Computed values

1. reaction Ru(acac)2* → Ru(acac)* + acac* on Al-terminated RuAl(100), acac: acetylacetonate: optB88-vdW//rev-vdW-DF2 (remark: this method puts whole depositions too far uphill) ΔE_rxn (species adsorbed separately) 0.41 eV